When CaGa4 [I4/mmm] (r2SCAN structure) is calculated with HSE06 + Boltzmann transport with a constant mean free path (remark: not checked against measurements), the relative resistivity change in a transverse magnetic field (orbital effect, averaged over three axes, B times mean free path of 100 T nm) is 4.2 %, the relative resistivity change in a transverse magnetic field (orbital effect, averaged over three axes, B times mean free path of 1000 T nm) is 71 %, the longitudinal Lorentz-force magnetoresistance Δρ/ρ0 (three-axis mean, B × mean free path = 100 T nm) is 2.5 % and the longitudinal Lorentz-force magnetoresistance Δρ/ρ0 (three-axis mean, B × mean free path = 1000 T nm) is 30 %. When SiHF3 on Co/Si-terminated CoSi(100) is calculated with detailed balance with unit sticking on r2SCAN+rVV10//rev-vdW-DF2 (remark: the same calculation in rev-vdW-DF2 missed its lab check on binding energies; the slab's lower magnetic state isn't used), the log10 of the thermal desorption rate constant k_des in s⁻¹ at 200 °C is 1.4, the log10 of the thermal desorption rate constant k_des in s⁻¹ at 300 °C is 3.9 and the log10 of the thermal desorption rate constant k_des in s⁻¹ at 400 °C is 5.7. We ran r2SCAN+rVV10 on initially bare Si0.5Ge0.5(100), with buckled dimers (p(2×2)), after adsorbing 13.1 Br per nm² (1.23 nm² slab cell) (remark: a rebuilt layer, which a real surface needn't reach; from a provisional projection; one random arrangement of the alloy) and found that its mean ICOHP of the intact back bonds to Ge, Si before the modification (lifted surface Si bonded to 1 Br of the added atoms) is -5.42 eV and its mean ICOHP of the intact back bonds to Ge, Si after the modification (lifted surface Si bonded to 1 Br of the added atoms) is -5.04 eV. We ran TASK on V_O plus 2 N replacing 2 neighboring O, near the a-Al2O3/a-InGaZnO4 heterointerface (z = 2.4 Å into amorphous InGaZnO4, with z = 0 at interface 1) (remark: one site in one model; a metastable level in HSE06; a nearby site is lower; a lower state of another sort isn't counted; the defect moves or rebonds away from this site; includes a wider rearrangement of the stack; the same calculation in HSE06 missed its lab check) and found that its thermodynamic transition level ε(+3/+2) relative to the valence band maximum of amorphous InGaZnO4 is 1.16 eV.